DFT results

1. chlorinated rutile TiO2(110), with 2.6 terminal Cl and 2.6 bridging Cl per nm², surface Ti atom (bonded to 5 O, and to O of the adsorbate; 2.6 Å below the adsorbate-free surface's top heavy atom) beside intact adsorbed MeOH, coverage 0.87 per nm²: HSE06 ΔSCF on r2SCAN+rVV10 geometries (remark: its lab check passed, but had no case like this; the substrate's Ti line converged slowly; less sure, as electrons probably drifted into a level that the hole pulls down; less sure for a transition metal in a compound) binding energy offset of the titanium 2p3/2 photoemission peak from the substrate's own peak 0.10 eV